{"formula": "Ir2In3", "sg": "P-3m1", "xc": "DFT (LDA)", "lowest optical phonon at the zone centre (negative if imaginary) [cm⁻¹]": 91.34}
{"formula": "BaPdAgSn2", "sg": "Cmme", "case": "Au substitutional on Pd, site fraction 1/6", "xc": "HISS", "density of states within about 0.4 eV of the Fermi level [states/eV per atom]": 0.396}
{"formula": "HfAg3", "sg": "P4/nmm", "xc": "DFT-PBEsol", "remark": "without LO-TO splitting", "top optical phonon [cm⁻¹]": 168}
{"formula": "TiAl3N4", "sg": "I4/mmm", "case": "Pb substituting for Ti, 12.5% Pb", "xc": "DFT-r2SCAN", "lattice constant a [Å]": 4.136, "lattice constant c [Å]": 8.288, "mean distance from the doped site to its 6 nearest neighbours [Å]": 2.173, "change in volume per atom [%]": 2.185}
{"formula": "In6GaAs6Sb", "sg": "P1", "case": "neutral native In interstitial, 28-atom supercell, referenced to the pure elements", "xc": "DFT-r2SCAN", "remark": "doubtful", "defect formation energy [eV]": 2.37}
{"formula": "Ta4WSe10", "sg": "Cm", "xc": "r²SCAN+D3(BJ)", "density of states within about 0.4 eV of the Fermi level [states/eV per atom]": 0.409}
{"formula": "Na4FeO3", "sg": "Cc", "case": "neutral Na vacancy defect (site 4 of 4), cell size N_atoms = 32", "xc": "DFT-HSE06", "remark": "doubtful: the run may have ended in a false, metastable or unconverged electronic or spin state", "calculated widest gap near the Fermi level [eV]": 0.629, "calculated gap between filled and empty levels [eV]": 0.629, "net spin moment of the cell [μB]": 15}
{"formula": "Ta4GaB", "sg": "P4/mcc", "xc": "DFT-HSE06", "remark": "doubtful: it includes the strain energy of another functional's geometry", "energy of formation [eV per atom]": -0.54}
{"formula": "Ta5Mo", "sg": "C2/m", "case": "(100) surface, 14.7 Å film", "xc": "r²SCAN+SOC", "remark": "doubtful: it includes the strain energy of another functional's geometry", "surface energy [J/m²]": 2.76}
{"formula": "Zr2Co12GaSi6", "sg": "Pm", "case": "closely spaced dopants", "xc": "r²SCAN+SOC", "remark": "doubtful: it includes the strain energy of another functional's geometry", "interaction energy of the pair (negative for attraction) [eV]": 0.525}
{"formula": "BaCu2Ga5(0 1 0)", "sg": "Immm", "case": "10.6-Å-thick slab", "xc": "HSE12s", "calculated band gap [eV]": 0.00}
{"formula": "LaRhSb2", "case": "film, in (100) orientation,, thickness ≈ 13 Å, indices referred to the ordered cell, Sm substituted for the outermost La", "xc": "DFT-PBEsol", "density of states within about 0.2 eV of the Fermi level [states/eV per atom]": 1.339, "spin polarisation near the Fermi level [%]": 54.93, "largest spin moment on one atom [μB]": 5.670}
{"formula": "V10Mn", "sg": "C2/m", "case": "(100) surface, 6.9 Å film", "xc": "OFR2", "density of states within about 0.2 eV of the Fermi level [states/eV per atom]": 1.329}
{"formula": "CaGeO3 wollastonite", "sg": "P-1", "case": "Fe substitutional on Ge (site 3 of 3), site fraction 1/6", "xc": "r²SCAN+rVV10", "net spin moment of the cell [μB]": 4, "largest spin moment on one atom [μB]": 2.984}
{"formula": "Mg2Sc3MnS8", "sg": "R-3m", "case": "Bi substitutional on Mg, site fraction 1/4", "xc": "TM", "density of states within about 0.4 eV of the Fermi level [states/eV per atom]": 0.135, "spin polarisation near the Fermi level [%]": 97.96, "net spin moment of the cell [μB]": 8.998, "largest spin moment on one atom [μB]": 4.206}
{"formula": "LaPdSi", "sg": "P63/mmc", "xc": "DFT-PBEsol", "elastic constant C33 [GPa]": 115.2, "elastic constant C44 [GPa]": 29.59, "Poisson's ratio (Hill average)": 0.363, "longitudinal speed of sound in a polycrystal [km/s]": 4.471, "transverse speed of sound in a polycrystal [km/s]": 2.072, "elastic Debye temperature [K]": 248.8}
{"formula": "La3AlO", "sg": "Pm-3m", "case": "neutral Al vacancy defect, cell size N_atoms = 40", "xc": "BEEF-vdW", "density of states within about 0.4 eV of the Fermi level [states/eV per atom]": 0.870}
{"formula": "BaHOBr", "sg": "Pnma", "xc": "r²SCAN+rVV10", "volume [Å³ per atom]": 21.2}
{"formula": "NpN", "sg": "Fm-3m", "case": "neutral N vacancy defect, 32-atom supercell, N-rich conditions", "xc": "OFR2", "remark": "doubtful: it includes the strain energy of another functional's geometry", "defect formation energy [eV]": 3.83}
{"formula": "high-pressure clinoenstatite (MgSiO3)", "sg": "C2/c", "case": "Bi substituting for Si, 1 in 8", "xc": "DFT-PBEsol", "calculated widest gap near the Fermi level [eV]": 3.057, "calculated gap between filled and empty levels [eV]": 0.268, "measured": "undoped MgSiO3 (enstatite, Pbca): band gap = 8.8 eV (300 K, normal-incidence specular reflectance)"}
{"formula": "La14InSn", "sg": "P4/mmm", "case": "neutral La vacancy defect (site 2 of 5), 32-atom supercell, referenced to the pure elements", "xc": "DFT-r2SCAN", "defect formation energy [eV]": 1.42}
{"formula": "Rh2Pt(1 0 1)", "sg": "I4/mmm", "case": "10.5-Å-thick slab", "xc": "HSE12", "work function [eV]": 4.84}
{"formula": "CoOsF6", "sg": "R-3", "case": "(11-20) surface, 7.8 Å film", "xc": "DFT-r2SCAN", "ionization potential [eV]": 6.76}
{"formula": "NdCo2As2", "sg": "I4/mmm", "case": "(101) surface, 3.7 Å film", "xc": "PET-OMat-S (machine-learned potential)", "surface energy [J/m²]": 0.99}